First-principles data

| Crystal | Space group | Theory | E$_{form}$ [eV per atom] |
|---|---|---|---|
| Ni2CrOsO6 | R3 | r2SCAN+U | -1.48 |